{"formula": "bare GaN(10-10)", "case": "reaction Ga(CH3)3(g) → Ga(CH3)2* + CH3* (dissociative adsorption; Ga(CH3)2 goes to the N atom and CH3 to the In atom) at two bonded surface atoms (bare In and bare N), 1.32 nm² simulation cell", "xc": "ωB97M-V//r²SCAN+rVV10", "remark": "not checked against measurements", "adsorption energy prior to reaction, negative for binding [eV]": -2.03, "reaction energy with the separated reactants as the zero of energy, to the product [eV]": -3.00}
{"formula": "initially bare Ru(10-10), after adsorbing 8.7 H per nm²", "case": "0.92 nm² cell", "xc": "r²SCAN+rVV10", "remark": "from a provisional projection; its electronic state is in doubt; r2SCAN+rVV10's magnetism here may be an artefact", "mean ICOHP of the intact Ru–Ru back bonds before modification, for surface Ru bonded to 2 H of the added atoms [eV]": -1.64, "average back-bond ICOHP to Ru after surface modification (unbroken bonds, surface Ru with 2 added H) [eV]": -1.48}
{"formula": "beta-silicon nitride", "sg": "No. 176", "case": "iridium on the silicon site, charge -2, spin 1/2, about C1 symmetry, nucleus: N with 2 Si at 1.64 Å and 1 Ir at 2.14 Å, 2.14 Å from the atom with the most spin", "xc": "hybrid DFT (HSE06)", "remark": "the ground state is unsure", "net p-electron spin within the atom's projector augmented-wave sphere [electrons]": 0.063}
{"formula": "amorphous HfO2 with 6.7 F atoms/nm²", "case": "C atom (bonded to 3 H and C; one of 2 alike) of intact adsorbed iPrOH, coverage = 0.84/nm2", "xc": "PBEsol ΔSCF on r²SCAN+rVV10 geometries", "remark": "its lab check passed, but had no case like this; one small patch, and a learned potential made the glass; the surface is metastable, as it has a lower form; a bond of the surface opens", "binding energy Eb of the carbon 1s level with respect to the vacuum level of the surface without adsorbates (calibrated to one measured line) [eV]": 290.81}
{"formula": "tantalum carbide", "sg": "No. 225", "case": "iodine interstitial defect, kick-out configuration with I on the C site, in equilibrium with 1 bar HI and 1 bar H2, provided no compound precipitates", "xc": "RPBE on rescaled r²SCAN geometries", "remark": "not checked against measurements; the small cell strains the interstitial, raising its energy", "log₁₀ solubility of I (I/host atomic ratio) at 100 °C": -195.8, "log₁₀ solubility of I (I/host atomic ratio) at 400 °C": -110.8, "log₁₀ solubility of I (I/host atomic ratio) at 800 °C": -71.3}
{"formula": "molybdenum disilicide", "sg": "No. 139", "case": "cobalt on the molybdenum site, rich limits from the elemental reference phases or the onset of spontaneous vacancy formation, neglecting secondary compound phases", "xc": "RPBE on r²SCAN geometries", "remark": "not checked against measurements; may not be converged with the cell's size", "dissolution energy of Co from bulk Co (Mo-rich) [eV]": 1.77, "dissolution energy of Co from bulk Co (Si-rich) [eV]": 0.39}
{"formula": "gaseous As(NH2)(NHtBu)2", "case": "name: aminobis(tert-butylamino)arsine", "xc": "binary-encounter-Bethe (BEB) theory on Hartree-Fock orbitals with an ωB97M-V threshold", "remark": "not checked against measurements", "Maxwell-averaged electron ionisation rate coefficient ⟨σv⟩ at Te = 2 eV [m³/s]": 8.8e-16, "Maxwell-averaged electron ionisation rate coefficient ⟨σv⟩ at Te = 3 eV [m³/s]": 6.1e-15, "Maxwell-averaged electron ionisation rate coefficient ⟨σv⟩ at Te = 5 eV [m³/s]": 3.9e-14, "Maxwell-averaged electron ionisation rate coefficient ⟨σv⟩ at Te = 10 eV [m³/s]": 2.1e-13}
{"formula": "defect complex of an oxygen vacancy and an added nitrogen atom near the a-Al2O3/a-InGaZnO4 heterointerface", "case": "d_int = 0.7 Å (in a-InGaZnO4, from interface #2)", "xc": "DFT (r2SCAN)", "remark": "one site in one model; a metastable level in HSE06; the glass itself may hold the carrier; the passivant doesn't stay bonded at the defect; includes a wider rearrangement of the stack; an unsure charge correction; its depth differs with its charge; the same calculation in HSE06 missed its lab check", "+5/+4 CTL referenced to the VBM of amorphous InGaZnO4 [eV]": 0.99}
{"formula": "CH3CH(CH3)CH3 adsorbed on Al/Cu-terminated θ-CuAl2(101)", "xc": "detailed balance with unit sticking on r²SCAN+rVV10//rev-vdW-DF2", "remark": "the same calculation in rev-vdW-DF2 missed its lab check on binding energies", "common logarithm of the desorption rate coefficient k_des in s⁻¹ at 200 °C": 11.9, "common logarithm of the desorption rate coefficient k_des in s⁻¹ at 300 °C": 12.4, "common logarithm of the desorption rate coefficient k_des in s⁻¹ at 400 °C": 12.7}
{"formula": "substitutional Ti on the Al sublattice at the NiAl(110)/bilayer graphene coincidence interface", "case": "substitution at the most open Al site, coverage one solute per 1.04 nm², 9:20 surface-cell coincidence, twist 30°, graphene strained 0.8%/-1.2%", "xc": "r²SCAN+rVV10", "remark": "not checked against measurements; an idealized interface, with no sites tried inside the graphene", "segregation energy E_seg (zero: solute substituting in bulk NiAl, negative: bound) [eV]": 0.04}
{"formula": "gaseous Si(NC4H8)", "case": "name: (pyrrolidino)silicon", "xc": "G0W0@ωB97X-D3(BJ)//ωB97X-D3(BJ)", "remark": "not checked against measurements", "ionisation energy of occupied level 1, counted from the highest, degenerate levels grouped [eV]": 6.6, "ionisation energy of occupied level 2, counted from the highest, degenerate levels grouped [eV]": 9.5, "ionisation energy of occupied level 3, counted from the highest, degenerate levels grouped [eV]": 9.9, "ionisation energy of occupied level 4, counted from the highest, degenerate levels grouped [eV]": 10.7, "ionisation energy of occupied level 5, counted from the highest, degenerate levels grouped [eV]": 12.1, "ionisation energy of occupied level 6, counted from the highest, degenerate levels grouped [eV]": 12.5}
{"formula": "zinc-blende gallium phosphide", "sg": "No. 216", "case": "palladium on the gallium site, total magnetization (μB): 2 for q = -1, 1 for q = -2", "xc": "DFT (r2SCAN)", "remark": "the spin is unsure; such energies were too low in their lab check", "classical (Franck-Condon) emission energy for radiative electron capture at charge -1 [eV]": 0.49, "optical ionization energy (vertical) for electron detrapping from charge -2 [eV]": 0.81, "vertical emission energy for radiative hole capture at charge state -2 [eV]": 1.04, "vertical hole photoionization energy of the defect in charge state -1 [eV]": 1.35}